Compound & Symmetry & Method & Extinction coefficient k of the film at 365 nm & Thin-film refractive index (n) at λ = 365 nm \\
\hline
Ge$_2$SbAs$_3$ & Pbam, no. 55 & r2SCAN+rVV10 with the gap of HSE06, with independent particles & 2.42 & 3.94 \\
Mg5Ag2Sb4 & I-42m & r2SCAN with the gap of HSE06, with independent particles & 2.38 & 4.30 \\
Sc$_3$Os$_3$Ge$_2$B & Pnma, no. 62 & r2SCAN, with independent particles & 2.33 & 2.84 \\
TiRuTe & F-43m, no. 216 & r2SCAN with the gap of HSE06, with independent particles & 2.21 & 3.84 \\
ZrSiSe & P4/nmm, no. 129 & r2SCAN+rVV10, with independent particles & 2.31 & 3.32 \\
RhAsSe & P213 & r2SCAN+rVV10 with the gap of HSE06, with independent particles & 2.97 & 3.96 \\
TaW3Si8 & P4/mmm & r2SCAN, with independent particles & 2.28 & 4.23 \\
half-Heusler TiNiGe & F-43m & r2SCAN with the gap of HSE06, with independent particles & 2.84 & 3.47 \\
W2Os2N & R-3m & r2SCAN, with independent particles & 3.71 & 4.62 \\
Hf3CoIr2Bi3 & Imm2 & r2SCAN with the gap of HSE06, with independent particles & 2.32 & 4.35 \\
LiIn2GeSb & R3m & r2SCAN+rVV10, with independent particles & 3.04 & 3.86 \\
TiOS & P2$_1$3, no. 198 & r2SCAN+U with the gap of HSE06, with independent particles & 1.00 & 4.29 \\
MgPd$_3$O$_7$ & P-1, no. 2 & r2SCAN with the gap of HSE06, with independent particles & 1.19 & 3.67 \\
MgTaVIr$_3$Sb$_3$ & Cm, no. 8 & r2SCAN with the gap of HSE06, with independent particles & 2.29 & 4.15 \\
RuWO$_4$ & P2$_1$2$_1$2, no. 18 & r2SCAN+U with the gap of HSE06, with independent particles & 1.87 & 3.43 \\
TiNb3O6 & P6322 & r2SCAN with the gap of HSE06, with independent particles & 1.29 & 3.48 \\
Sr$_2$In$_3$GaAs$_4$ & P3m1, no. 156 & r2SCAN with the gap of HSE06, with independent particles & 2.53 & 3.97 \\
Zr$_6$Re$_2$Os & Cmcm, no. 63 & r2SCAN, with independent particles & 3.34 & 3.28 \\
TaRu$_3$C & Pm-3m, no. 221 & r2SCAN+rVV10, with independent particles & 4.16 & 3.34 \\
WMoC$_2$ & P-6m2, no. 187 & r2SCAN, with independent particles & 3.00 & 4.15 \\
NiGeTe & Pbca, no. 61 & r2SCAN, with independent particles & 3.29 & 2.55 \\
VRe$_2$B & Cmcm, no. 63 & r2SCAN, with independent particles & 3.32 & 3.61 \\
Bi$_2$Se$_2$S & Pnma, no. 62 & r2SCAN with the gap of HSE06, with independent particles & 2.95 & 4.25 \\
Sc$_3$TiRh$_4$AsTe$_3$ & I222, no. 23 & r2SCAN with the gap of HSE06, with independent particles & 2.46 & 3.54 \\